First-principles data

Task: estimate the one-shot HSE06 on r²SCAN+rVV10 orbitals and geometries result for an isolated slab with 6 metal-atom layers built from bulk P21/c Hf0.5Zr0.5O2 in the (-111) orientation (Hf and Zr in alternate planes, bare, doped with 2 Gd for Hf and 1 O vacancy per 44 Å² cell, dopants in the outermost cation layer) (remark: not checked against measurements).
Answer: dissolution energy of bixbyite Gd2O3 with displaced host cations forming monoclinic HfO2 -0.397 eV per Gd